| Formula | System | Theory | Remark | Log10 of the uptake rate on Ru(0001) over that on HfO2 (150 °C) | Log10 of the uptake rate on Ru(0001) over that on HfO2 (250 °C) | Log10 of the uptake rate on Ru(0001) over that on HfO2 (350 °C) |
|---|---|---|---|---|---|---|
| bare Ru(0001) as against amorphous HfO₂ with 6.7 × 10¹⁴ OH/cm² | initial uptake of (cyclopentadienyl)tris(dimethylamido)hafnium with no inhibitor, precursor pressure at the surface 10 Pa | transition-state theory on rev-vdW-DF2//r2SCAN+rVV10 (no better than guessing on published processes) | this method missed its lab check on sticking probabilities; first steps on ideal surfaces, not a film's selectivity; one patch of a glass that a learned potential made; this approach missed its lab check on selectivity; uptake on Ru(0001) may be too high | 0.0 | 0.0 | 0.3 |